1. aluminum nitride (AlN), pair made of a substitutional Sc impurity at the Al site and a N self-interstitial (Sc_Al–N_i), charge -1, Cs symmetry, local vibrational mode: the highest of 2: DFT (r2SCAN) fractional contribution of the defect's nitrogen atom to the kinetic energy of the mode 0.45, normalised kinetic energy distribution (KED) weight in the mode for a neighbouring N atom 1.48 Å away from the defect's N 0.45, kinetic energy distribution (KED) fraction for one aluminum atom in the vicinity of the defect 0.04, normalized kinetic energy distribution (KED) weight in the mode for a neighboring Al atom 1.76 Å away from the defect's N 0.04, vibration angle of the defect's N atom with respect to the c-axis 78 deg
2. aluminum arsenide (AlAs), pair made of a substitutional Be impurity at the Al site and a substitutional Si impurity at the Al site (BeAl–SiAl), charge 0, Cs symmetry, local vibrational mode: the highest of 3: DFT (r2SCAN) fractional contribution of the defect's beryllium atom to the kinetic energy of the mode 0.90, fraction of the mode's kinetic energy on an As atom 2.30 Å from the defect's Be (larger fraction of 2 such atoms) 0.02, fraction of the mode's kinetic energy on an As atom 2.30 Å from the defect's Be (smaller fraction of 2 such atoms) 0.02, angle of the mode eigenvector to a ⟨110⟩ axis at the defect's beryllium atom 0 deg
3. CuAu-I ordered InGaAs2 (P-4m2), C on As's site next to interstitial H, In and Ga in alternate (001) planes (the real alloy is mostly random), charge 0, Cs symmetry, local vibrational mode: the highest of 6, mainly a stretch of C-H: DFT (r2SCAN) (remark: the structure may be metastable in r2SCAN) fractional contribution of the defect's hydrogen atom to the kinetic energy of the mode 0.93, fractional contribution of the defect's carbon atom to the kinetic energy of the mode 0.07, vibration angle of the defect's H atom with respect to the c-axis 52 deg
4. 4H-silicon carbide, pair made of a substitutional S impurity at the C site and Si on the C site (SC–SiC), 4H polytype, charge +2, C1 symmetry, local vibrational mode: the 2nd highest of 3, in a phonon gap: DFT (r2SCAN) fractional contribution of the defect's silicon atom to the kinetic energy of the mode 0.46, proportion of the vibrational mode's kinetic energy localised on one silicon atom 2.14 Å from the defect's silicon 0.28, proportion of the vibrational mode's kinetic energy localised on one silicon atom 2.15 Å from the defect's silicon 0.10, vibration angle of the defect's Si atom with respect to the c-axis 54 deg
5. wurtzite GaN (P63mc), B on Ga's site next to a vacancy of Ga, charge -2, C1 symmetry, local vibrational mode: the 4th highest of 5 found about its light atoms, in a phonon gap: DFT (r2SCAN) (remark: the defect has a further local mode, which wasn't calculated) fractional contribution of the defect's boron atom to the kinetic energy of the mode 0.23, normalized kinetic energy distribution (KED) weight in the mode for a neighboring N atom 1.59 Å away from the defect's B 0.22, normalized kinetic energy distribution (KED) weight in the mode for a neighboring N atom 1.67 Å away from the defect's B 0.14, normalized kinetic energy distribution (KED) weight in the mode for a neighboring N atom 1.65 Å away from the defect's B 0.11, normalized kinetic energy distribution (KED) weight in the mode for a neighboring N atom 1.66 Å away from the defect's B 0.10, vibration angle of the defect's B atom with respect to the c-axis 39 deg
6. θ-Al2O3 (C2/m), Hf on Al's site next to interstitial H, charge -2, Cs symmetry, local vibrational mode: the 2nd highest of 3: DFT (r2SCAN) fractional contribution of the defect's hydrogen atom to the kinetic energy of the mode 0.97
7. cubic scandia, pair made of a substitutional Al impurity at the Sc site and a substitutional N impurity at the O site (AlSc–NO), charge +4, C1 symmetry, local vibrational mode: the highest of 6 found about its light atoms: DFT (r2SCAN) fractional contribution of the defect's nitrogen atom to the kinetic energy of the mode 0.60, fraction of the mode's kinetic energy on an O atom 1.33 Å from the defect's N (larger fraction of 2 such atoms) 0.20, fraction of the mode's kinetic energy on an O atom 1.33 Å from the defect's N (smaller fraction of 2 such atoms) 0.18, angle of the mode eigenvector to a ⟨100⟩ axis at the defect's nitrogen atom 9 deg
8. zinc-blende InP (F-43m), Si on In's site next to a vacancy of In, charge -1, C1 symmetry, local vibrational mode: the 3rd highest of 7: DFT (r2SCAN) fractional contribution of the defect's silicon atom to the kinetic energy of the mode 0.57, fraction of the mode's kinetic energy on a P atom 2.34 Å from the defect's Si atom (larger fraction of 2 such atoms) 0.20, kinetic energy fraction of the mode localized on the smaller contributor of the 2 P neighbors at 2.34 Å from the defect Si 0.15, kinetic energy fraction of the mode localized on a P neighbor at 2.25 Å from the defect Si 0.02, angle of the mode eigenvector to a ⟨110⟩ axis at the defect's silicon atom 4 deg
9. tungstenite (tungsten disulphide) (P63/mmc), pair made of a substitutional C impurity at the S site and a substitutional Mo impurity at the W site (CS–MoW), 2H polytype, at the measured lattice, charge 0, Cs symmetry, local vibrational mode: the highest of 5: DFT (r2SCAN) fractional contribution of the defect's carbon atom to the kinetic energy of the mode 0.96, vibration angle of the defect's C atom with respect to the c-axis 85 deg
10. rutile SnO2 (P42/mnm), N on O's site next to Zn on Sn's site, charge +3, C1 symmetry, local vibrational mode: the highest of 3: DFT (r2SCAN) fractional contribution of the defect's nitrogen atom to the kinetic energy of the mode 0.52, normalized kinetic energy distribution (KED) weight in the mode for a neighboring O atom 1.26 Å away from the defect's N 0.31, normalized kinetic energy distribution (KED) weight in the mode for a neighboring O atom 1.27 Å away from the defect's N 0.17, vibration angle of the defect's N atom with respect to the c-axis 44 deg
11. c-boron arsenide, pair made of a substitutional Be impurity at the B site and a H interstitial (Be_B–H_i), charge 0, Cs symmetry, local vibrational mode: the 4th highest of 5, a bend or wag of H across its bonds to Be and As, in a phonon gap: DFT (r2SCAN) fractional contribution of the defect's hydrogen atom to the kinetic energy of the mode 0.83, normalised kinetic energy distribution (KED) weight of the B atom contributing more to the mode out of 2 nearby 0.05, fraction of the mode's kinetic energy on a nearby B atom (smaller contribution of 2 such atoms) 0.05, angle of the mode eigenvector to a ⟨110⟩ axis at the defect's hydrogen atom 0 deg
12. bixbyite yttria, pair made of a H interstitial and an O self-interstitial (H_i–O_i), charge -1, C1 symmetry, local vibrational mode: the 5th highest of 5, mostly of atoms other than the defect's H and O: DFT (r2SCAN) (remark: may lie within the host's longitudinal optical band) mode localization by kinetic energy fraction on the more strongly participating of 2 O neighbors 2.64 Å from the defect's O 0.21, kinetic energy distribution (KED) fraction for one oxygen atom in the vicinity of the defect 0.13, mode localization by kinetic energy fraction on the more weakly participating of 2 O neighbors 2.64 Å from the defect's O 0.11, normalised kinetic energy distribution (KED) weight in the mode for a neighbouring O atom 2.68 Å away from the defect's O 0.03
13. beta-gallium(III) oxide (C2/m), pair made of a substitutional Si impurity at the Ga site and an O self-interstitial (Si_Ga–O_i), charge -1, at a 4-fold site of Ga, C1 symmetry, local vibrational mode: the 3rd highest of 3: DFT (r2SCAN) (remark: the structure may be metastable in r2SCAN; may lie within the host's longitudinal optical band) normalized kinetic energy distribution (KED) weight in the mode for a neighboring O atom 1.71 Å away from the defect's Si 0.61, normalised kinetic energy distribution (KED) weight in the mode for a neighbouring O atom 2.34 Å away from the defect's O 0.10, fractional contribution of the defect's oxygen atom to the kinetic energy of the mode 0.09, fractional contribution of the defect's silicon atom to the kinetic energy of the mode 0.09
14. gallium(III) arsenide (GaAs), pair made of a substitutional Te impurity at the As site and a H interstitial (Te_As–H_i), charge 0, C3v symmetry, local vibrational mode: the highest of 2, mainly a stretch of Ga-H: DFT (r2SCAN) fractional contribution of the defect's hydrogen atom to the kinetic energy of the mode 0.99, angle of the mode eigenvector to a ⟨111⟩ axis at the defect's hydrogen atom 0 deg
15. hexagonal La2O3 (P-3m1), Al on La's site next to interstitial H, charge +1, C1 but nearly Cs symmetry, local vibrational mode: the 4th highest of 7: DFT (r2SCAN) fractional contribution of the defect's aluminum atom to the kinetic energy of the mode 0.40, normalized kinetic energy distribution (KED) weight in the mode for a neighboring O atom 1.79 Å away from the defect's Al 0.25, normalized kinetic energy distribution (KED) weight in the mode for a neighboring O atom 1.80 Å away from the defect's Al 0.19, fractional contribution of the defect's hydrogen atom to the kinetic energy of the mode 0.10, vibration angle of the defect's Al atom with respect to the c-axis 82 deg
16. C (Fd-3m), S on C's site next to interstitial C, charge +2, C1 symmetry, local vibrational mode: the 3rd highest of 3 found about its light atoms, mostly of atoms other than the defect's C: DFT (r2SCAN) proportion of the vibrational mode's kinetic energy localised on one carbon atom 1.45 Å from the defect's carbon 0.50, kinetic energy distribution (KED) fraction for one carbon atom in the vicinity of the defect 0.31, fractional contribution of the defect's carbon atom to the kinetic energy of the mode 0.07, proportion of the vibrational mode's kinetic energy localised on one carbon atom 1.30 Å from the defect's carbon 0.04
17. gallium antimonide (GaSb), pair made of a substitutional Si impurity at the Sb site and a Sb vacancy (SiSb–VSb), charge 0, C1 symmetry, local vibrational mode: the 3rd highest of 3: DFT (r2SCAN) fractional contribution of the defect's silicon atom to the kinetic energy of the mode 0.75, kinetic energy fraction of the mode localized on a Ga neighbor at 2.46 Å from the defect Si 0.14, kinetic energy fraction of the mode localized on a Ga neighbor at 2.39 Å from the defect Si 0.08, angle of the mode eigenvector to a ⟨110⟩ axis at the defect's silicon atom 16 deg
18. zinc-blende Si0.5Ge0.5, pair made of a substitutional B impurity at the Ge site and an O interstitial (B_Ge–O_i), an ordered alloy, charge -1, Cs symmetry, local vibrational mode: the 8th highest of 11, mostly of atoms other than the defect's O and B, in a phonon gap: DFT (r2SCAN) fraction of the mode's kinetic energy on a Si atom 2.10 Å from the defect's B atom (larger fraction of 2 such atoms) 0.21, kinetic energy fraction of the mode localized on the smaller contributor of the 2 Si neighbors at 2.10 Å from the defect B 0.20, kinetic energy fraction of the mode localized on a Si neighbor at 2.11 Å from the defect B 0.15
19. 2H-molybdenum disulphide (P63/mmc), pair made of a substitutional O impurity at the S site and a Mo vacancy (OS–VMo), 2H polytype, at the measured lattice, charge -2, C1 symmetry, local vibrational mode: the only one found about its light atoms: DFT (r2SCAN) (remark: the structure may be metastable in r2SCAN) fractional contribution of the defect's oxygen atom to the kinetic energy of the mode 0.86, kinetic energy fraction of the mode localized on a Mo neighbor at 1.91 Å from the defect O 0.08, kinetic energy fraction of the mode localized on a Mo neighbor at 2.01 Å from the defect O 0.03, vibration angle of the defect's O atom with respect to the c-axis 40 deg
20. germanium (Ge), substitutional Be dopant (BeGe), at the measured lattice, charge -2, Td symmetry, local vibrational mode: the only one, 3-fold degenerate: DFT (r2SCAN) fractional contribution of the defect's beryllium atom to the kinetic energy of the mode 0.93
21. zinc-blende ZnSe (F-43m), Al on Zn's site next to N on Se's site, charge 0, C3v symmetry, local vibrational mode: the 2nd highest of 4, 2-fold degenerate: DFT (r2SCAN) fractional contribution of the defect's nitrogen atom to the kinetic energy of the mode 0.92, fractional contribution of the defect's aluminum atom to the kinetic energy of the mode 0.02
22. MgO (Fm-3m), Ga on Mg's site next to interstitial H, charge 0, C3v symmetry, local vibrational mode: the highest of 2, mainly a stretch of Ga-H: DFT (r2SCAN) fractional contribution of the defect's hydrogen atom to the kinetic energy of the mode 0.98, angle of the mode eigenvector to a ⟨111⟩ axis at the defect's hydrogen atom 0 deg
23. 2H-tungsten diselenide, pair made of a substitutional N impurity at the Se site and a substitutional N impurity at the Se site (NSe–NSe), 2H polytype, at the measured lattice, charge 0, Cs symmetry, local vibrational mode: the 4th highest of 8, shared by the defect's N and N: DFT (r2SCAN) fractional contribution to the mode's kinetic energy from the defect's other nitrogen atom 0.48, mode kinetic energy fraction on one of the two defect N atoms 0.47, kinetic energy fraction of the mode localized on a W neighbor at 2.00 Å from the defect N 0.03, angle between the c axis and the displacement of the other of the two N atoms in the defect 25 deg
24. ferroelectric orthorhombic hafnia, pair made of a substitutional Zr impurity at the Hf site and a H interstitial (Zr_Hf–H_i), charge +1, C1 symmetry, local vibrational mode: the 3rd highest of 3, a bend or wag of H across its bond to O: DFT (r2SCAN) (remark: may lie within the host's longitudinal optical band) fractional contribution of the defect's hydrogen atom to the kinetic energy of the mode 0.81, normalized kinetic energy distribution (KED) weight in the mode for a neighboring O atom 0.97 Å away from the defect's H 0.05
25. fluorite calcium fluoride, pair made of a substitutional O impurity at the F site and a substitutional Y impurity at the Ca site (OF–YCa), charge +1, Cs symmetry, local vibrational mode: the only one: DFT (r2SCAN) (remark: may lie within the host's longitudinal optical band) fractional contribution of a nearby fluorine atom to the kinetic energy of the mode (3rd highest of 4 such contributions) 0.07, fraction of the mode's kinetic energy on a nearby F atom (4th largest contribution among 4 such atoms) 0.06, angle of the mode eigenvector to a ⟨111⟩ axis at the defect's oxygen atom 14 deg
26. α-quartz germania, pair made of a substitutional Al impurity at the Ge site and a substitutional P impurity at the Ge site (AlGe–PGe), charge 0, C1 symmetry, local vibrational mode: the 6th highest of 12, in a phonon gap: DFT (r2SCAN) fraction of the mode's kinetic energy on a nearby Ge atom (smaller contribution of 2 such atoms) 0.04, fractional contribution of the defect's aluminum atom to the kinetic energy of the mode 0.04, vibration angle of the defect's P atom with respect to the c-axis 5 deg
27. gallium(III) phosphide (GaP), pair made of a substitutional N impurity at the P site and a substitutional Si impurity at the Ga site (NP–SiGa), charge 0, C3v symmetry, local vibrational mode: the 2nd highest of 2, shared by the defect's N and Si, 2-fold degenerate: DFT (r2SCAN) fractional contribution of the defect's silicon atom to the kinetic energy of the mode 0.45, fractional contribution of the defect's nitrogen atom to the kinetic energy of the mode 0.24, fraction of the mode's kinetic energy on a P atom 2.33 Å from the defect's Si atom (largest fraction among 3 such atoms) 0.08, fraction of the mode's kinetic energy on a P atom 2.33 Å from the defect's Si atom (2nd largest fraction among 3 such atoms) 0.07, 3rd largest fractional contribution to the mode kinetic energy among the 3 P neighbors 2.33 Å away from the Si of the defect 0.07
28. zircon-type hafnium orthosilicate, pair made of a substitutional P impurity at the Si site and a Hf vacancy (PSi–VHf), charge -3, C2v symmetry, local vibrational mode: the highest of 2: DFT (r2SCAN) fractional contribution of the defect's phosphorus atom to the kinetic energy of the mode 0.37, fraction of the mode's kinetic energy on an O atom 1.50 Å from the defect's P (larger fraction of 2 such atoms) 0.27, fraction of the mode's kinetic energy on an O atom 1.50 Å from the defect's P (smaller fraction of 2 such atoms) 0.27, vibration angle of the defect's P atom with respect to the c-axis 90 deg
29. zircon (ZrSiO4), pair made of a substitutional N impurity at the O site and a substitutional P impurity at the Si site (NO–PSi), charge +1, Cs symmetry, local vibrational mode: the only one: DFT (r2SCAN) (remark: may lie within the host's longitudinal optical band) fractional contribution of the defect's phosphorus atom to the kinetic energy of the mode 0.28, kinetic energy distribution (KED) fraction for the most strongly contributing of 3 O atoms located 1.54 Å from the defect P 0.19, mode kinetic energy fraction on O at 1.54 Å from the defect P atom (2nd highest value among 3 such neighbors) 0.11, mode kinetic energy fraction on O at 1.54 Å from the defect P atom (3rd highest value among 3 such neighbors) 0.11, fractional contribution of the defect's nitrogen atom to the kinetic energy of the mode 0.04, vibration angle of the defect's P atom with respect to the c-axis 15 deg
30. rhombohedral LAO (R-3c), pair made of a substitutional Mg impurity at the Al site and a substitutional N impurity at the O site (MgAl–NO), charge +4, C1 symmetry, local vibrational mode: the 3rd highest of 4 found about its light atoms, mostly of atoms other than the defect's N and Mg: DFT (r2SCAN) normalized kinetic energy distribution (KED) weight in the mode for a neighboring O atom 1.29 Å away from the defect's N 0.40, normalized kinetic energy distribution (KED) weight in the mode for a neighboring O atom 1.30 Å away from the defect's N 0.40, fractional contribution of the defect's nitrogen atom to the kinetic energy of the mode 0.09
31. zinc-blende CdTe (F-43m), vacancy of Te next to interstitial H, charge -1, C2v symmetry, local vibrational mode: the highest of 3, an asymmetric Cd-H-Cd stretch: DFT (r2SCAN) (remark: the cell may be too small) fractional contribution of the defect's hydrogen atom to the kinetic energy of the mode 1, angle of the mode eigenvector to a ⟨110⟩ axis at the defect's hydrogen atom 0 deg